DFT results

Compound  Symmetry  System  Functional  Remark  Result
Rb₂TiI₆O₁₈  No. 148  -  r2SCAN  -  wavenumber of the most intense infrared band 628 cm^-1; maximum IR mode intensity 9364 km/mol; total IR intensity 25267 km/mol; wavenumber of the highest-lying longitudinal polar phonon 833 cm^-1
NiScSi₃  No. 65  -  r2SCAN with spin–orbit coupling  The undoped crystal's own electrons and holes change the coefficient by 10 μV/K or more up to 10²¹ per cm³ at 300 K, up to 10²¹ at 600 K and up to 10²¹ at 900 K, and the second set's often at heavier doping and lower temperature too. Those values hang on the overlap, and on giving electrons and holes the same relaxation time  ratio of electrical conductivity to relaxation time at room temperature without doping 350 ×10¹⁸ per Ω m s; ratio of electrical conductivity to relaxation time at 600 K without doping 350 ×10¹⁸ per Ω m s; ratio of electrical conductivity to relaxation time at 900 K without doping 340 ×10¹⁸ per Ω m s
ScBiAg₂S₄  No. 10  -  r2SCAN  -  static k value 59.0
ZnS  P63mc  at 600 K  r2SCAN  -  phonon thermal conductivity (κph) 11 W m-1 K-1; monoisotopic lattice thermal conductivity 12 W m-1 K-1; polycrystalline lattice thermal conductivity (100 nm grain size) 5.7 W m-1 K-1; phonon thermal diffusivity 5.5 mm²/s; isochoric volumetric heat capacity 2.06 MJ/(m³ K); anharmonic phonon line width in % of frequency (heat-capacity-weighted average) 4.0